Within r²SCAN+rVV10, C24H24F6PS16 (P-1) is found to have a S 3p orbital occupancy per atom of 3.7, a sulfur 3p band centre (filled states only, Fermi level at zero) of -4.84 eV, a F 2p orbital occupancy per atom of 5.4 and a fluorine 2p band centre (filled states only, Fermi level at zero) of -6.38 eV. CsRb3Cr2O8 (P-3m1) was studied in r²SCAN, where its m_e* (DOS) equals 8.7 m0, its effective density of states in the conduction band at 300 K equals 6.5e+20 cm⁻³, its ΔE to next CB equals 0.04 eV, its effective mass of a hole (m*_h) equals 8.0 m0, its hole density-of-states effective mass equals 10 m0 and its N_v at 300 K equals 8.4e+20 cm⁻³. Within r²SCAN, tetragonal Hf2PdCu intermetallic (P4/mmm) is found to have an unscreened intraband plasma energy of 4.53 eV, a lowest bare plasma energy over all polarisations of 4.44 eV, an energy of the lowest plasmon mode of 13.50 eV, a localised surface plasmon Q factor (−ε_1/ε_2) for 633 nm light of 0.60, a solar absorptivity of the opaque material of 37 % and a visible light transmittance of a 10 nm film of 38 %. tetragonal HfBi4 intermetallic (P4/mcc) was studied in r²SCAN+rVV10, where its Hf 5d orbital occupancy per atom equals 3.3, its hafnium 5d band centre (filled states only, Fermi level at zero) equals -1.74 eV, its Bi 6s orbital occupancy per atom equals 1.9, its bismuth 6s band centre (filled states only, Fermi level at zero) equals -10.70 eV, its Bi 6p orbital occupancy per atom equals 3.1 and its bismuth 6p band centre (filled states only, Fermi level at zero) equals -2.44 eV.